Simulation summary

a free-standing (001) film of 6 cation layers cut from polar orthorhombic (Pca21) HfO2, polar axis c, with 1 × (O replaced by N on the positive face and O replaced by F on the negative face) per 26 Å² cell by r2SCAN+rVV10 (remark: not checked against measurements) → mean bond distance from F to its 2 nearest-neighbor cations at the surface the polarization points away from 2.13 Å, avg. F Bader charge (bound to 2 cations, negative polar face) -0.76 e, mean bond distance from O to its 2 nearest-neighbor cations at the surface the polarization points away from 1.98 Å, avg. O Bader charge (bound to 2 cations, negative polar face) -1.21 e, mean bond distance from O to its 3 nearest-neighbor cations at the surface the polarization points away from 2.16 Å, avg. O Bader charge (bound to 3 cations, negative polar face) -1.35 e
amorphous In-Ga-Zn oxide (In:Ga:Zn = 3:2:1), Zn atom (bonded to 4 O; to 5 O without the defect; 2.89 Å from the defect) at an O vacancy (charge 0; the missing O was bonded to 2 In and 1 Zn; nearest metals In at 1.6 Å, In at 2.3 Å, Ga at 2.8 Å, Zn at 2.9 Å and Ga at 3.4 Å) by DFT-r2SCAN (remark: not checked against measurements; a learned potential made the glass; with the core hole its sign may differ) → initial-state Zn 1s binding energy relative to the average for zinc in the defect-free film 0.24 eV, change in the atom's initial-state Zn 1s binding energy on introducing the defect 0.87 eV
a-SiO2 slab with 4.1 surface OH per nm², reaction Ru(tmm)(CO)3 → Ru(tmm)(CO)2* + CO (Ru(tmm)(CO)3 = tricarbonyl(trimethylenemethane)ruthenium) at a full inhibitor layer of (tert-butyl)(dimethylamino)dimethylsilane (bound by SiMe2(tBu)(NMe2) + H* → SiC6H15* + C2H7N; 2.1 per nm²), less one molecule per cell,, cell footprint 1.45 nm², gas pressure set to 10 Pa by transition-state theory on rev-vdW-DF2//r2SCAN+rVV10 (remark: not checked against measurements; one patch of a glass that a learned potential made; the slab has a lower form; with estimated vibrations) → log10(net TOF / s⁻¹) at 150 °C, without competing reactions -17.2, log10(net TOF / s⁻¹) at 250 °C, without competing reactions -14.2, log10(net TOF / s⁻¹) at 350 °C, without competing reactions -12.2
diamond cubic Si [Fd-3m], As on Si's site next to Zn on Si's site, charge 0, spin 1/2, about Cs symmetry, nucleus: Si with 4 Si at 2.36 to 2.37 Å, 2.36 Å from the atom with the most spin, mean of 2 alike by DD-PBE0 on HSE06 geometries (remark: the isotropic part lacks core polarization) → ²⁹Si Fermi contact term -7.27 MHz, anisotropic part b of the silicon-29 hyperfine interaction (where A∥ = a + 2b) -4.76 MHz
the reaction C2H4* → CH2CH* + H* on Si-terminated TiSi(210) (axes b < c < a) by harmonic transition-state theory on r2SCAN+rVV10//rev-vdW-DF2 (remark: the same calculation in rev-vdW-DF2 missed its lab check on barriers) → 200 °C forward rate constant, log10(k/s⁻¹) 4.6, 300 °C forward rate constant, log10(k/s⁻¹) 6.1, 400 °C forward rate constant, log10(k/s⁻¹) 7.1, log10(k_rev/s⁻¹) at 300 °C, per site at unit coverages 4.1, log₁₀ of the surface reaction probability per collision from the gas phase at 300 °C -3.3
the reaction IrO(CH2CHCHCH2)* → IrO* + CH2CHCHCH2* on Ir(111) by rev-vdW-DF2 (remark: this method puts whole depositions too far uphill) → ΔE_rxn (species adsorbed separately) -0.57 eV
a-In–Ga–Zn–O with cation ratio In:Ga:Zn = 2:2:1, Zn atom (with a share of the trapped electrons; neighbours O at 2.03, 2.10 and 2.18 Å; nearest metal Ga at 2.50 Å; 4.5 Å from the defect) at interstitial H (charge -1; as a hydroxyl; nearest metals Zn at 2.5 Å, In at 2.7 Å, In at 2.8 Å, Ga at 2.9 Å and Zn at 2.9 Å) by LAK ΔSCF on r2SCAN geometries (remark: not checked against measurements; a learned potential made the glass; it may ionize in a larger cell; metals trap two of the electrons, and in HSE06 such forms are almost never as stable as charge +1; includes a lasting rearrangement of the glass; without the cell's charged background, about 0.2 eV higher per unit of positive charge) → ΔBE(Zn 2p) relative to the Zn mean in the defect-free film -0.27 eV
elementary step CH3Br* + * → CH3* + Br* on C54-TiSi2(111) with Si termination by harmonic transition-state theory on RPBE//rev-vdW-DF2 → log10(k_rev/s⁻¹) at 300 °C, per site at unit coverages -3.6, log₁₀ of the surface reaction probability per collision from the gas phase at 300 °C -10.7